Compound, Symmetry, Method, Result
AgMnCrS4, "Imma, orthorhombic", r2SCAN, mean Bader basin volume (Ag) 20.7 Å³; mean Bader basin volume (Mn) 9.6 Å³; mean Bader basin volume (Cr) 9.8 Å³; mean Bader basin volume (S) 22.6 Å³
Zn2MnTeO6, "C2/c, monoclinic", r2SCAN+U, mean Bader basin volume (Zn) 10.6 Å³; mean Bader basin volume (Mn) 10.0 Å³; mean Bader basin volume (Te) 8.5 Å³; mean Bader basin volume (O) 13.1 Å³
KFeTiSe3, "P21/m, monoclinic", r2SCAN, mean Bader basin volume (K) 21.2 Å³; mean Bader basin volume (Fe) 12.9 Å³; mean Bader basin volume (Ti) 10.4 Å³; mean Bader basin volume (Se) 32.6 Å³
FeRh6Ir, "Fm-3m, cubic", r2SCAN, mean Bader basin volume (Fe) 9.9 Å³; mean Bader basin volume (Rh) 14.0 Å³; mean Bader basin volume (Ir) 15.3 Å³
Sc3CrMn8, "P1, triclinic", r2SCAN, mean Bader basin volume (Sc) 12.1 Å³; mean Bader basin volume (Cr) 17.2 Å³; mean Bader basin volume (Mn) 18.4 Å³
CaScGe, "P4/nmm, tetragonal", r2SCAN, mean Bader basin volume (Ca) 16.2 Å³; mean Bader basin volume (Sc) 14.2 Å³; mean Bader basin volume (Ge) 44.2 Å³
Dy3Co6Sn5, Immm, r2SCAN, mean Bader basin volume (Dy) 17.1 Å³; mean Bader basin volume (Co) 14.8 Å³; mean Bader basin volume (Sn) 23.8 Å³
Mg2Pt5Sn, "Pbam, orthorhombic", r2SCAN, mean Bader basin volume (Mg) 5.0 Å³; mean Bader basin volume (Pt) 20.2 Å³; mean Bader basin volume (Sn) 15.3 Å³
Zr5TaC6, "C2/m, monoclinic", r2SCAN, mean Bader basin volume (Zr) 11.3 Å³; mean Bader basin volume (Ta) 11.5 Å³; mean Bader basin volume (C) 14.0 Å³
Cs2PtP2, "Cmcm, orthorhombic", r2SCAN+rVV10, mean Bader basin volume (Cs) 37.3 Å³; mean Bader basin volume (Pt) 23.7 Å³; mean Bader basin volume (P) 28.8 Å³
C14H12O4, "P-1, triclinic", r2SCAN+rVV10, mean Bader basin volume (C) 10.0 Å³; mean Bader basin volume (H) 4.9 Å³; mean Bader basin volume (O) 16.2 Å³
Ba2GaSi, "Amm2, orthorhombic", r2SCAN, mean Bader basin volume (Ba) 32.4 Å³; mean Bader basin volume (Ga) 33.2 Å³; mean Bader basin volume (Si) 36.8 Å³
Na2AgPaCl8, "P2/m, monoclinic", r2SCAN+rVV10, mean Bader basin volume (Na) 9.6 Å³; mean Bader basin volume (Ag) 22.3 Å³; mean Bader basin volume (Pa) 17.6 Å³; mean Bader basin volume (Cl) 33.3 Å³
Sr3Ca12Zn, "P4/mmm, tetragonal", r2SCAN, mean Bader basin volume (Sr) 32.7 Å³; mean Bader basin volume (Ca) 43.2 Å³; mean Bader basin volume (Zn) 65.2 Å³
Cs2CeP2S7, "C2, monoclinic", r2SCAN+rVV10, mean Bader basin volume (Cs) 37.1 Å³; mean Bader basin volume (Ce) 20.5 Å³; mean Bader basin volume (P) 10.3 Å³; mean Bader basin volume (S) 31.2 Å³
K3MoO3(PO4), C2/m, r2SCAN, mean Bader basin volume (K) 19.1 Å³; mean Bader basin volume (Mo) 9.3 Å³; mean Bader basin volume (P) 2.9 Å³; mean Bader basin volume (O) 16.4 Å³
Ag4Sb3Se8, "R-3m, rhombohedral", r2SCAN+rVV10, mean Bader basin volume (Ag) 20.6 Å³; mean Bader basin volume (Sb) 20.7 Å³; mean Bader basin volume (Se) 28.9 Å³
orthorhombic potassium thioantimonate, -, r2SCAN+rVV10, mean Bader basin volume (K) 21.5 Å³; mean Bader basin volume (Sb) 18.7 Å³; mean Bader basin volume (S) 36.0 Å³
tetragonal perovskite cesium strontium chloride, -, r2SCAN+rVV10, mean Bader basin volume (Cs) 41.0 Å³; mean Bader basin volume (Sr) 18.2 Å³; mean Bader basin volume (Cl) 37.5 Å³
SmAuAs2, "Cmce, orthorhombic", r2SCAN, mean Bader basin volume (Sm) 18.0 Å³; mean Bader basin volume (Au) 19.7 Å³; mean Bader basin volume (As) 23.5 Å³
K2Zr(NH2)6, "R-3c, rhombohedral", r2SCAN, mean Bader basin volume (K) 19.6 Å³; mean Bader basin volume (Zr) 10.8 Å³; mean Bader basin volume (N) 17.3 Å³; mean Bader basin volume (H) 3.8 Å³
Sr2Ag3ZnAl4, "P-4m2, tetragonal", r2SCAN, mean Bader basin volume (Sr) 19.4 Å³; mean Bader basin volume (Ag) 30.6 Å³; mean Bader basin volume (Zn) 22.9 Å³; mean Bader basin volume (Al) 15.8 Å³
SrMn2(P2O7)2, "P-1, triclinic", r2SCAN+U, mean Bader basin volume (Sr) 17.6 Å³; mean Bader basin volume (Mn) 7.8 Å³; mean Bader basin volume (P) 2.8 Å³; mean Bader basin volume (O) 15.2 Å³
Cu3O2(AsO4), "Cmc21, orthorhombic", r2SCAN, mean Bader basin volume (Cu) 10.4 Å³; mean Bader basin volume (As) 8.1 Å³; mean Bader basin volume (O) 13.7 Å³
SrScZn2Ga2, "P-3m1, trigonal", r2SCAN, mean Bader basin volume (Sr) 21.0 Å³; mean Bader basin volume (Sc) 11.8 Å³; mean Bader basin volume (Zn) 20.9 Å³; mean Bader basin volume (Ga) 25.3 Å³
AuAsO4, "Cc, monoclinic", r2SCAN+rVV10, mean Bader basin volume (Au) 18.0 Å³; mean Bader basin volume (As) 8.4 Å³; mean Bader basin volume (O) 15.3 Å³
SrCrTi(PO4)3, R3c, r2SCAN+U, mean Bader basin volume (Sr) 18.8 Å³; mean Bader basin volume (Cr) 7.6 Å³; mean Bader basin volume (Ti) 6.8 Å³; mean Bader basin volume (P) 2.8 Å³; mean Bader basin volume (O) 15.8 Å³
Sc5Si6, "Cmmm, orthorhombic", r2SCAN, mean Bader basin volume (Sc) 11.7 Å³; mean Bader basin volume (Si) 22.8 Å³
Mo2Ni5Pt5, C2/m, r2SCAN, mean Bader basin volume (Mo) 12.2 Å³; mean Bader basin volume (Ni) 10.7 Å³; mean Bader basin volume (Pt) 16.5 Å³
Pb2InNpBr8, "P2/m, monoclinic", r2SCAN+U, mean Bader basin volume (Pb) 26.5 Å³; mean Bader basin volume (In) 31.4 Å³; mean Bader basin volume (Np) 22.4 Å³; mean Bader basin volume (Br) 42.1 Å³
SrIrPd2Al4, R-3m, r2SCAN, mean Bader basin volume (Sr) 21.6 Å³; mean Bader basin volume (Ir) 27.0 Å³; mean Bader basin volume (Pd) 27.5 Å³; mean Bader basin volume (Al) 11.6 Å³
Ni6Ge2As, "P-62m, hexagonal", r2SCAN, mean Bader basin volume (Ni) 11.2 Å³; mean Bader basin volume (Ge) 13.5 Å³; mean Bader basin volume (As) 13.7 Å³